Simulation summary

formula	space group	case	theory	result
(100)-oriented tetragonal ZrRhAg₂ surface	I4/mmm, #139	5.7 Å thin film	SevenNet-0 (machine-learned potential)	surface energy γ 1.50 J/m²
monoclinic W₃MoSSe₇	Pm, #6	neutral Se vacancy defect (Vac(Se)) (site 4 of 7), 24-atom supercell, elemental reference states	r2SCAN+rVV10	defect formation enthalpy ΔHf 3.38 eV